First-principles data

- monoclinic HfO2 (P2_1/c), barium–titanium complex (Ba_Hf–Ti_Hf): hybrid DFT (HSE06) (remark: shallow levels aren't counted) lowest stable charge state -3 e